Computed values

Na5PF2 (space group P4/mmm), external pressure of 12 GPa by r2SCAN+D3(BJ) → ΔV/V0 -26.11 %
Mg5Cd3Te8 (space group P222) by PBEsol → cell volume per atom 33.7 Å³ per atom
K4ZnP2 (space group R-3m) by HSE06@PBE → calculated lowest direct bandgap 1.618 eV
K5Mn3O6 (space group I-42d) by r2SCAN → magnetization M 1.00 μB per atom
NbSSe, nanosheet, +3% equibiaxial in-plane strain by GFN1-xTB (tight binding) → N(E) within ~0.2 eV of EF 1.579 states/eV per atom, elastic strain energy 12.62 meV atom⁻¹, average in-plane stress σ2D (+ tensile, − compressive) 1.958 N/m
CoNi4Si10 (space group C2/m), -0.5% (001) biaxial strain by MACE-MPA-0 (machine-learned potential) → elastic strain energy 0.472 meV atom⁻¹, average in-plane stress (tensile positive) -1.137 GPa
MoSiC2 (space group P-4m2) by SevenNet-0 (machine-learned potential) → E_form 0.20 eV/atom
Al4PAs2Sb (space group P3m1) by MACE-MPA-0+D3(BJ) (machine-learned potential) (remark: without LO-TO splitting) → maximum zone-center phonon frequency (no LO-TO splitting) 439 cm-1